Calculated properties

Within optPBE-vdW, In5CdFe (space group Ama2) is found to have a magnetization M of 0.33 Bohr magnetons per atom.

Within v2-sregTM, FeCo2Rh (space group I4/mmm) is found to have a magnetization M of 1.73 Bohr magnetons per atom.

CoNi4Sc (space group F-43m) was studied in DFT-r2SCAN, where its magnetization M equals 0.55 Bohr magnetons per atom.

Co2Fe7 (space group P-3m1) (biaxially strained by +1.5% in the (0001) plane) was studied in DFT (LDA), where its magnetization M equals 2.21 Bohr magnetons per atom.

Within DFT-PBEsol, ScGdSi (space group I4/mmm) (biaxially strained by +3% in the (001) plane) is found to have a magnetization M of 2.62 Bohr magnetons per atom.

Within PBEsol+SOC, BaCoC2O6 (space group R-3m) (spins ferromagnetic) is found to have a magnetization M of 0.30 Bohr magnetons per atom.

PuMn2 (space group P63/mmc) was studied in DFT-PBEsol (remark: doubtful: the run may have ended in a false, metastable or unconverged electronic or spin state), where its magnetization M equals 0.14 Bohr magnetons per atom.

Within DFT-PBEsol, Ce2NOCl (space group P3m1) is found to have a magnetization M of 0.40 Bohr magnetons per atom.

CoTa (space group Pm-3m) was studied in DFT (LDA) (remark: not the ground state), where its magnetization M equals 0.00 Bohr magnetons per atom.

Within BEEF-vdW, Al3Co6MoHf2 (space group P4/mmm) (biaxially strained by +3.6% in the (001) plane) is found to have a magnetization M of 0.34 Bohr magnetons per atom.

VW3Te8 (space group P-6m2) was studied in DFT-HSE06, where its magnetization M equals 0.08 Bohr magnetons per atom.

Within r²SCAN+SOC, MnCrHf2 (space group Fm-3m) (uniaxial strain ∥ [111]: -1%) is found to have a magnetization M of 0.69 Bohr magnetons per atom.